tetragonal Rb₂TeBr₂Cl₄ [No. 87] / r2SCAN+rVV10 / ΔE_f -1.4 eV atom⁻¹
orthorhombic NaSrPdH₃ [No. 44] / r²SCAN / ΔE_f -0.4 eV atom⁻¹
tetragonal PrNi₂Ge₂ [No. 139] / r²SCAN / ΔE_f -0.7 eV atom⁻¹
tetragonal Sr₂ScPO₂ [No. 139] / HSE06 / ΔE_f -2.2 eV atom⁻¹
tetragonal Cs₂CaI₄ [No. 139] / r2SCAN+rVV10 / ΔE_f -1.8 eV atom⁻¹
Tl3CuI4 [I-43m] / r²SCAN / ΔE_f -0.6 eV atom⁻¹
rhombohedral MgZn₂TeO₆ [No. 146] / r²SCAN / ΔE_f -1.7 eV atom⁻¹
monoclinic RbNa₂B₃O₆ [No. 15] / r²SCAN / ΔE_f -2.4 eV atom⁻¹
hexagonal ZrBeB [No. 187] / r²SCAN / ΔE_f -0.6 eV atom⁻¹
cubic Rb₂ScGaF₆ [No. 225] / r2SCAN+rVV10 / ΔE_f -3.3 eV atom⁻¹
NaAcO2 [I41/amd] / HSE06 / ΔE_f -2.6 eV atom⁻¹
orthorhombic Ca₂PbN [No. 63] / r²SCAN / ΔE_f -0.9 eV atom⁻¹